Calculations on Sn5GeSi2C2 [Cm] with DFT-r2SCAN yield a volume per atom of 22.4 A^3/atom. Calculations on ScLuB2O6 [R-3] (-0.5% uniaxial strain along [0001]) with DFT-PBEsol yield a lowest Γ-point phonon frequency excluding acoustic modes (imaginary reported as negative) of 124.1 cm⁻¹.